DFT results

Crystal & Space group & System & Theory & Electron affinity [eV] \\
\hline
MgBrI & - & Te$_{\mathrm{I}}$ in a sheet, substituted fraction x = 1/12 & DFT-HSE06 & 5.4 \\
InAl$_{2}$P$_{2}$As(11$\bar{2}$0) surface & No. 156 & film 6.0 angstroms in thickness & DFT-PBE & 5.0 \\
ordered Sb$_{2}$S$_{1.5}$Te$_{1.5}$(010) surface & No. 12 & film 8.2 angstroms in thickness & HSE06+D3(BJ) & 3.7 \\
ordered Ga$_{0.4}$Al$_{0.6}$P$_{0.4}$As$_{0.6}$(100) surface & No. 44 & film 6.0 angstroms in thickness & DFT-PBEsol & 5.1 \\